| Compound | System | Method | Remark | Result |
|---|---|---|---|---|
| (0001) surface of β-Si$_{3}$N$_{4}$ bearing 6.0 chlorine atoms and 6.0 NH groups per square nanometer | reaction Cl* + BuSH → SBu* + HCl (BuSH = butanethiol), simulation cell cross-section 1.50 nm² | r²SCAN+rVV10 | - | transition-state Bader charge of the reacting Si atom 2.93 e; transition-state Bader charge of the reacting Cl atom -0.69 e; transition-state Bader charge of the reacting S atom -0.06 e; transition-state Bader charge of the reacting H atom 0.05 e |
| dried a-SiO$_{2}$ substrate with strained Si exposed at the surface and free OH at 1.4 groups/nm² | reaction HfCl4 → HfCl3* + Cl* at a full inhibitor layer of aniline (bound by aniline → C6H6N* + H*; 1.4 per nm²), less one molecule per cell,, simulation cell cross-section 1.45 nm² | r²SCAN+rVV10 | one patch of a glass that a learned potential made; the slab has a lower form | transition-state Bader charge of the reacting Si atom 3.29 e; transition-state Bader charge of the reacting O atom -1.55 e; transition-state Bader charge of the reacting Hf atom 2.55 e; transition-state Bader charge of the reacting Cl atom -0.70 e |